First-principles data

orthorhombic Be2TeSe (Pna21, #33) | HSE06 | calculated direct band gap 3.44 eV | theoretical density 4.76 g cm⁻³ | energy above the convex hull of competing phases 30 meV/atom
AlSI (Pca21) | HSE06+D3 | calculated direct band gap 4.19 eV | bandgap calculated with spin–orbit coupling (SOC) 3.65 eV | theoretical density 3.52 g cm⁻³ | energy above the convex hull of competing phases 15 meV/atom
triclinic Sr2Bi3FeO12 (P-1, #2) | HSE06 | calculated direct band gap 1.70 eV
cubic Y3In2Al3O12 (Ia-3d, #230) | HSE06 | calculated direct band gap 5.45 eV
tetragonal Ba2GdO3F (P4/nmm, #129) | HSE06 | calculated direct band gap 4.58 eV | bandgap calculated with spin–orbit coupling (SOC) 4.51 eV
trigonal AlGeTe (P3m1, #156) | HSE06 | calculated direct band gap 1.39 eV | bandgap calculated with spin–orbit coupling (SOC) 1.18 eV
orthorhombic indium orthovanadate (InVO4) (Pnma, #62) | HSE06 | calculated direct band gap 4.77 eV
trigonal Rb2TlAs2Cl9 (P-3m1, #164) | HSE06 | calculated direct band gap 3.07 eV
Mg2Ti5N8 (C2/m) | HSE06 | calculated direct band gap 1.19 eV
orthorhombic SrSi4O9 (Pbcm, #57) | HSE06 | calculated direct band gap 6.61 eV | bandgap calculated with spin–orbit coupling (SOC) 6.49 eV
farringtonite tribasic magnesium phosphate | HSE06 | calculated direct band gap 7.16 eV
tetragonal LiMg2InTe4 (I-4, #82) | HSE06+D3 | calculated direct band gap 2.56 eV | bandgap calculated with spin–orbit coupling (SOC) 2.26 eV | theoretical density 4.48 g cm⁻³ | energy above the convex hull of competing phases 38 meV/atom
Ca6Ag2SnTe3 (C2/m) | HSE06 | calculated direct band gap 0.48 eV | bandgap calculated with spin–orbit coupling (SOC) 0.20 eV
orthorhombic HgZn2BeO4 (Pmn21, #31) | HSE06 | calculated direct band gap 2.04 eV | theoretical density 7.36 g cm⁻³ | energy above the convex hull of competing phases 84 meV/atom
KAg3Ru2(SO4)6 (P-1) | HSE06 | calculated direct band gap 1.66 eV
monoclinic Mg3In2O6 (C2/m, #12) | HSE06 | calculated direct band gap 4.24 eV
orthorhombic K3VSe4 (Pnma, #62) | HSE06 | calculated direct band gap 2.07 eV | bandgap calculated with spin–orbit coupling (SOC) 2.05 eV
orthorhombic CsLi2I3 (Cmcm, #63) | r2SCAN | calculated direct band gap 4.69 eV | bandgap calculated with spin–orbit coupling (SOC) 4.40 eV
rhombohedral Sb2O3(SO4)2 (R32, #155) | HSE06 | calculated direct band gap 4.18 eV | bandgap calculated with spin–orbit coupling (SOC) 4.15 eV
triclinic NaAlSiTeSe2S (P1, #1) | HSE06 | calculated direct band gap 2.83 eV | bandgap calculated with spin–orbit coupling (SOC) 2.82 eV
ZnAlAsS (R3m) | r²SCANh | calculated direct band gap 2.38 eV | bandgap calculated with spin–orbit coupling (SOC) 2.29 eV | theoretical density 3.90 g cm⁻³ | energy above the convex hull of competing phases 3 meV/atom
monoclinic bismuth orthovanadate (BiVO4) (P21/c, #14) | r2SCAN | calculated direct band gap 3.51 eV
rhombohedral Sn3Sb2Te3 (R3m, #160) | HSE06 | calculated direct band gap 0.48 eV
triclinic ZnGa2TeSe3 (P1, #1) | HSE06 | calculated direct band gap 2.19 eV | bandgap calculated with spin–orbit coupling (SOC) 2.06 eV